{"formula": "monoclinic Lu₂SiO₅", "sg": "C2/c", "xc": "WC", "remark": "doubtful: it includes the strain energy of another functional's geometry", "formation energy [eV atom⁻¹]": -3.3}
{"formula": "TeO2", "sg": "Pmc21", "xc": "DFT (LDA)", "remark": "doubtful: it includes the strain energy of another functional's geometry", "formation energy [eV atom⁻¹]": -1.2, "observed": "TeO2 (P41212): formation enthalpy -77.69 kcal/mol (298 K)"}
{"formula": "rhombohedral sodium cobalt oxide Na₂CoO₂", "sg": "R3̄m", "xc": "DFT-PBEsol", "formation energy [eV atom⁻¹]": -0.9}
{"formula": "trigonal Zn₂SCl₂", "sg": "P3̄m1", "xc": "r²SCAN+D3(BJ)", "formation energy [eV atom⁻¹]": -1.1}
{"formula": "orthorhombic aluminum tungsten oxide AlWO₄", "sg": "Cmmm", "xc": "DFT (LDA)", "remark": "doubtful: it includes the strain energy of another functional's geometry", "formation energy [eV atom⁻¹]": -2.9}
{"formula": "monoclinic ordered GaAs₀.₈Sb₀.₂", "sg": "Cm", "xc": "DFT-PBEsol", "formation energy [eV atom⁻¹]": -0.3}
{"formula": "AuPd2In", "sg": "P4/mmm", "xc": "hybrid DFT (HSE06)", "remark": "doubtful: it includes the strain energy of another functional's geometry", "formation energy [eV atom⁻¹]": -0.6}
{"formula": "hexagonal Sc-Zr-Cu-Ga compound ScZrCu₂Ga₂", "sg": "P6̄m2", "xc": "DFT-PBEsol", "formation energy [eV atom⁻¹]": -0.5}
{"formula": "trigonal HfPtS₃Te", "sg": "P3m1", "xc": "DFT (LDA)", "formation energy [eV atom⁻¹]": -1.0}
{"formula": "CaYNi2", "sg": "P4/mmm", "xc": "hybrid DFT (HSE06)", "formation energy [eV atom⁻¹]": -0.2}
{"formula": "HfW3Se7Te", "sg": "P3m1", "xc": "rVV10", "formation energy [eV atom⁻¹]": -0.5}
{"formula": "tetragonal Mo-Nb-Ir compound Mo₂NbIr", "sg": "P4₂/mmc", "xc": "DFT-PBEsol", "formation energy [eV atom⁻¹]": -0.2}
{"formula": "Ni7Ag", "sg": "Fm-3m", "xc": "DFT-PBEsol", "formation energy [eV atom⁻¹]": 0.1}
{"formula": "trigonal tungsten vanadium nitride WVN", "sg": "P3m1", "xc": "r²SCAN+SOC", "formation energy [eV atom⁻¹]": -0.5}
{"formula": "hexagonal RbCaCO₃F", "sg": "P6̄m2", "xc": "DFT-PBEsol", "formation energy [eV atom⁻¹]": -2.5}
{"formula": "trigonal rhodium germanide Rh₃Ge₂", "sg": "P3̄m1", "xc": "hybrid DFT (HSE06)", "formation energy [eV atom⁻¹]": -0.7}
{"formula": "orthorhombic Y₂OS₂", "sg": "Ibam", "xc": "r²SCAN+D3(BJ)", "remark": "doubtful: it includes the strain energy of another functional's geometry", "formation energy [eV atom⁻¹]": -3.0}
{"formula": "Na3PS3", "sg": "R3m", "xc": "hybrid DFT (HSE06)", "formation energy [eV atom⁻¹]": -0.9}
{"formula": "YLuAt6", "sg": "Amm2", "xc": "r²SCAN+D3(BJ)", "formation energy [eV atom⁻¹]": -1.6}
{"formula": "orthorhombic platinum silver boride Pt₂AgB", "sg": "Cmmm", "xc": "rev-vdW-DF2", "remark": "doubtful: it includes the strain energy of another functional's geometry", "formation energy [eV atom⁻¹]": 0.0}
{"formula": "rhombohedral titanium sulfide Ti₂S₃", "sg": "R3̄m", "xc": "DFT (LDA)", "formation energy [eV atom⁻¹]": -1.6}
{"formula": "trigonal titanium molybdenum nitride TiMoN", "sg": "P31m", "xc": "vdW-DF-C09", "remark": "doubtful: it includes the strain energy of another functional's geometry", "formation energy [eV atom⁻¹]": -1.3}
{"formula": "Ti4Si3GeTe4", "sg": "I-42m", "xc": "OFR2", "remark": "doubtful: it relaxed to a cell whose proportions differ from the given one's by over 8%", "formation energy [eV atom⁻¹]": -0.6}
{"formula": "orthorhombic platinum tin antimonide PtSnSb", "sg": "Pmn2₁", "xc": "DFT (r2SCAN)", "formation energy [eV atom⁻¹]": -0.5}
{"formula": "monoclinic scandium gallium nitride Sc₂GaN₃", "sg": "P2/m", "xc": "DFT (r2SCAN)", "formation energy [eV atom⁻¹]": -1.5}
{"formula": "rhombohedral scandium indium yttrium nitride Sc₃In₃YN₇", "sg": "R3m", "xc": "DFT-PBEsol", "formation energy [eV atom⁻¹]": -1.0}
{"formula": "cubic lithium magnesium platinum antimonide LiMgPtSb", "sg": "F4̄3m", "xc": "TM", "formation energy [eV atom⁻¹]": -0.6}
{"formula": "tetragonal V-Pd-Au compound VPd₂Au", "sg": "P4/mmm", "xc": "vdW-DF3-opt1", "formation energy [eV atom⁻¹]": -0.2}
{"formula": "cubic La-Zn-Pd compound LaZn₄Pd", "sg": "F4̄3m", "xc": "TM", "formation energy [eV atom⁻¹]": -0.3}
{"formula": "orthorhombic hafnium zirconium titanium nitride HfZr₂TiN₄", "sg": "Pmmm", "xc": "DFT (LDA)", "remark": "doubtful: it includes the strain energy of another functional's geometry", "formation energy [eV atom⁻¹]": -2.1}
{"formula": "orthorhombic Rb₂AuBr₃Cl", "sg": "Amm2", "xc": "MACE-MPA-0 (machine-learned potential)", "formation energy [eV atom⁻¹]": -1.3}
{"formula": "Ti2CuSn", "sg": "P4/mmm", "xc": "LAK", "formation energy [eV atom⁻¹]": -0.2}